Simulation summary

compound & space group & case & functional & result \\
\hline
CoGe2 & No. 225 & - & DFT-PBEsol & volume 14.6 Å³ per atom \\
HfGe2N4 & P-3m1 & temperature: 300 & Boltzmann equation in r2SCAN+rVV10 & mean lattice thermal conductivity in r2SCAN with dispersion forces at 300 K 47.4 W/(m K); lattice thermal conductivity in its worst direction at 300 K by the Boltzmann equation in r2SCAN 8.55 W/(m K); ratio of the best direction's lattice thermal conductivity to the worst's at 300 K by the Boltzmann equation in r2SCAN 7.82; mean width of the phonons, as a share of their frequency, at 300 K by the Boltzmann equation in r2SCAN 0.80 %; share of the lattice thermal conductivity that is tunnelling between modes at 300 K by the Boltzmann equation in r2SCAN 0.00 % \\